DFT results

formula	case	method	remark	result
the reaction MoCp2Cl2* → Mo(cyclo[CCHCHCHCH])CpCl2* + H* on Mo(110) precovered with 3.4 C2H5 per nm²	1.75 nm² cell	r2SCAN+rVV10//rev-vdW-DF2	the same calculation in rev-vdW-DF2 missed its lab check on clean surfaces' barriers; an adsorbed state may be short-lived; it may split as it lands; further bonds break past the saddle	transition-state energy relative to the adsorbed reactant 0.18 eV
acac ligand fragmentation (acac* → CH₃C(O)CHC(CH₂)O* + H*) on Rh(100)	acac: acetylacetonate	optB88-vdW//rev-vdW-DF2	the same calculation in rev-vdW-DF2 missed its lab check	transition-state energy relative to the adsorbed reactant 0.39 eV
bond-breaking step N₂O* → N₂* + oxygen adatom on ruthenium (0001) with a preadsorbed CH₂CHCH₂ density of 2.9 nm⁻²	periodic surface cell of 1.02 square nanometres	optB88-vdW//rev-vdW-DF2	the same calculation in rev-vdW-DF2 missed its lab check on clean surfaces' barriers	transition-state energy relative to the adsorbed reactant 0.11 eV; reverse activation barrier from the separately adsorbed products 2.88 eV; transition-state energy relative to the gas-phase reactant -1.41 eV
CO₂ dissociation to CO + O on Ir(211) with 9.1 preadsorbed CO per nm²	periodic surface cell of 1.09 square nanometres	r2SCAN+rVV10//rev-vdW-DF2	the same calculation in rev-vdW-DF2 missed its lab check on clean surfaces' barriers	transition-state energy relative to the adsorbed reactant 0.95 eV; reverse activation barrier from the separately adsorbed products 0.74 eV; transition-state energy relative to the gas-phase reactant 0.66 eV